Formula	Symmetry	System	Functional	Remark	Result
RuPt₄NiGe₄	Amm2, No. 38	neutral germanium vacancy (VGe) (next to 2 Ni, 4 Pt and 2 Ru), 30-atom cell, from the pure elements	DFT-r2SCAN	-	formation enthalpy 1.98 eV
BaRh₂Sb	R3̄m, No. 166	(112̄0) facet, 4.5 Å film	v2-sregTM	-	work function Φ 3.71 eV
Ti₃NbC₂N₂	Pm, No. 6	neutral niobium antisite on the titanium site (NbTi) (site 2 of 4), 32-atom cell	DFT-HSE06	-	DOS near EF (about ±0.4 eV) 0.285 states/eV per atom
Zr₄FeGa	P4/mcc, No. 124	(110) facet, 4.6 Å film	DFT-HSE06	-	calculated E_gap 0.00 eV
Na₂PtI₆	R3̄, No. 148	nanosheet, 1 layer	rev-vdW-DF2	-	ionisation energy 6.47 eV
Mn₂FeInN	P4/mmm, No. 123	-	DFT-PBEsol	doubtful: it relaxed to a cell whose proportions differ from the given one's by over 8%	DOS near EF (about ±0.4 eV) 0.933 states/eV per atom; DOS spin polarization near EF -8.88 %; largest on-site spin moment 1.214 μB
D019 trititanium aluminide	-	(101̄1) facet, 13.5 Å film	r²SCAN+D3(BJ)-ATM	-	specific surface energy 2.51 J m⁻²
ZrMoN₂	R3̄, No. 148	neutral molybdenum antisite on the zirconium site (MoZr) (site 2 of 2), 48-atom cell, from the pure elements	DFT-HSE06	doubtful: it includes the strain energy of another functional's geometry	formation enthalpy 2.20 eV
TiPt₂Al	P4/mmm, No. 123	neutral titanium vacancy (VTi), under -1% of biaxial strain in the (001) plane, 48-atom cell, from the pure elements	DFT-PBEsol	-	formation enthalpy 2.08 eV
pyrite-type ruthenium dioxide	-	oxygen-site selenium (SeO), 1 in 32	DFT (LDA)	-	DOS near EF (about ±0.4 eV) 0.589 states/eV per atom
MgGaAlS₃Te	P1, No. 1	-	mBJ	-	harmonic mean of the directional hole effective masses 1.637 m₀
TiPd₇Cu₄	P3̄m1, No. 164	-	DFT-r2SCAN	-	unit-cell parameter a 4.285 Å; unit cell dimension c 10.48 Å; crystallographic density Dx 10.43 g/cc; ⟨dNN⟩ 2.532 Å; minimum distance between any two atoms 2.480 Å
Mg₂Sn₅	P4/mbm, No. 127	(101) facet, 7.7 Å film	EV93	-	work function Φ 3.49 eV
RbKCl₂	Fm3̄m, No. 225	(110) facet, 5.4 Å film	DFT-HSE06	-	calculated E_gap 5.36 eV
vesignieite BaH₂Cu₃V₂O₁₀	C2/m, No. 12	oxygen-site phosphorus (P(O)) (site 1 of 4), 1 in 20	DFT-HSE06	not the ground state	calculated gap between the highest occupied and lowest unoccupied levels 1.250 eV; total magnetization of the cell 3 μB; largest on-site spin moment 0.723 μB
VHf₃NbC₅	Imm2, No. 44	(010) facet, 9.0 Å film	DFT-HSE06	-	calculated E_gap 0.00 eV